Computed values

formula & symmetry & theory & result \\
\hline
Mn2CrV3(PO4)6 & P1 & r2SCAN+U & average phonon frequency of the Mn atoms 156 cm-1; average phonon frequency of the Cr atoms 320 cm-1; average phonon frequency of the V atoms 320 cm-1; average phonon frequency of the P atoms 641 cm-1; average phonon frequency of the O atoms 508 cm-1 \\
TlBi3F10 & Fm-3m & r2SCAN & average phonon frequency of the Tl atoms 40 cm-1; average phonon frequency of the Bi atoms 111 cm-1; average phonon frequency of the F atoms 221 cm-1 \\
RbCr5S8 & C2/m & r2SCAN & average phonon frequency of the Rb atoms 66 cm-1; average phonon frequency of the Cr atoms 230 cm-1; average phonon frequency of the S atoms 266 cm-1 \\
CuFeAsO$_{6}$ & C2/c & r2SCAN+U & average phonon frequency of the Cu atoms 178 cm-1; average phonon frequency of the Fe atoms 352 cm-1; average phonon frequency of the As atoms 291 cm-1; average phonon frequency of the O atoms 482 cm-1 \\
KCaUCl$_{6}$ & P-31c & r2SCAN+U & average phonon frequency of the K atoms 98 cm-1; average phonon frequency of the Ca atoms 184 cm-1; average phonon frequency of the U atoms 80 cm-1; average phonon frequency of the Cl atoms 141 cm-1 \\
huntite-type DyAl$_{3}$(BO$_{3}$)$_{4}$ & - & r2SCAN & average phonon frequency of the Dy atoms 124 cm-1; average phonon frequency of the Al atoms 421 cm-1; average phonon frequency of the B atoms 919 cm-1; average phonon frequency of the O atoms 554 cm-1 \\
NaI·2H2O & P-1 & r2SCAN+rVV10 & average phonon frequency of the Na atoms 174 cm-1; average phonon frequency of the O atoms 352 cm-1; average phonon frequency of the H atoms 1625 cm-1; average phonon frequency of the I atoms 58 cm-1 \\
CaMnOS & Cmc2$_{1}$ & r2SCAN & average phonon frequency of the Ca atoms 198 cm-1; average phonon frequency of the Mn atoms 178 cm-1; average phonon frequency of the O atoms 392 cm-1; average phonon frequency of the S atoms 226 cm-1 \\
AuAlTe & C2/m & r2SCAN+rVV10 & mean vibrational frequency 157 cm-1; Debye temperature θ$_{D}$ from the average phonon frequency 302 K; width of the largest phonon bandgap 101 cm-1; vibrational energy at 0 K 29.3 meV atom⁻¹; specific heat at constant volume at 298 K 0.199 J/g·K \\
Li2Sn(OH)6 & P21/c & r2SCAN & average phonon frequency of the Li atoms 415 cm-1; average phonon frequency of the Sn atoms 195 cm-1; average phonon frequency of the O atoms 417 cm-1; average phonon frequency of the H atoms 1680 cm-1 \\
Sc$_{3}$As$_{2}$ & Pnma & r2SCAN & average phonon frequency of the Sc atoms 199 cm-1; average phonon frequency of the As atoms 164 cm-1 \\
Mn$_{2}$P$_{2}$S$_{7}$ & C2 & r2SCAN & average phonon frequency of the Mn atoms 151 cm-1; average phonon frequency of the P atoms 397 cm-1; average phonon frequency of the S atoms 245 cm-1 \\
CuAsTeO$_{6}$ & P-31c & r2SCAN & average phonon frequency of the Cu atoms 82 cm-1; average phonon frequency of the As atoms 293 cm-1; average phonon frequency of the Te atoms 237 cm-1; average phonon frequency of the O atoms 454 cm-1 \\
CdZr$_{4}$(PO$_{4}$)$_{6}$ & R-3 & r2SCAN & average phonon frequency of the Cd atoms 99 cm-1; average phonon frequency of the Zr atoms 235 cm-1; average phonon frequency of the P atoms 654 cm-1; average phonon frequency of the O atoms 500 cm-1 \\
NdPt$_{5}$ & P6/mmm & r2SCAN & average phonon frequency of the Nd atoms 82 cm-1; average phonon frequency of the Pt atoms 119 cm-1 \\
Cu$_{3}$MgFe$_{2}$O$_{8}$ & R-3m & r2SCAN+U & average phonon frequency of the Cu atoms 236 cm-1; average phonon frequency of the Mg atoms 348 cm-1; average phonon frequency of the Fe atoms 264 cm-1; average phonon frequency of the O atoms 413 cm-1 \\
AuAlSe$_{2}$ & P4$_{2}$/m & r2SCAN+rVV10 & average phonon frequency of the Au atoms 71 cm-1; average phonon frequency of the Al atoms 294 cm-1; average phonon frequency of the Se atoms 155 cm-1 \\
KNd$_{2}$CuS$_{4}$ & Cmcm & r2SCAN & average phonon frequency of the K atoms 107 cm-1; average phonon frequency of the Nd atoms 112 cm-1; average phonon frequency of the Cu atoms 109 cm-1; average phonon frequency of the S atoms 223 cm-1 \\
C$_{4}$H$_{6}$ClN$_{3}$Zn & P2$_{1}$/c & r2SCAN+rVV10 & average phonon frequency of the Zn atoms 185 cm-1; average phonon frequency of the C atoms 852 cm-1; average phonon frequency of the N atoms 755 cm-1; average phonon frequency of the H atoms 1621 cm-1; average phonon frequency of the Cl atoms 153 cm-1 \\
NH$_{4}$B$_{3}$O$_{5}$ & C2/c & r2SCAN & average phonon frequency of the N atoms 637 cm-1; average phonon frequency of the H atoms 1739 cm-1; average phonon frequency of the B atoms 873 cm-1; average phonon frequency of the O atoms 590 cm-1 \\
α-CsHF2 & I4/mcm & r2SCAN & average phonon frequency of the Cs atoms 59 cm-1; average phonon frequency of the H atoms 1269 cm-1; average phonon frequency of the F atoms 216 cm-1 \\
Sn$_{5}$Se$_{6}$ & C2/m & r2SCAN+rVV10 & average phonon frequency of the Sn atoms 86 cm-1; average phonon frequency of the Se atoms 103 cm-1 \\
CrGeS$_{3}$ & P2$_{1}$/m & r2SCAN+rVV10 & mean vibrational frequency 229 cm-1; Debye temperature θ$_{D}$ from the average phonon frequency 439 K; width of the largest phonon bandgap 0 cm-1; vibrational energy at 0 K 42.5 meV atom⁻¹; specific heat at constant volume at 298 K 0.505 J/g·K \\
ZrRuIrGa & F-43m & r2SCAN & average phonon frequency of the Zr atoms 209 cm-1; average phonon frequency of the Ru atoms 175 cm-1; average phonon frequency of the Ir atoms 128 cm-1; average phonon frequency of the Ga atoms 167 cm-1 \\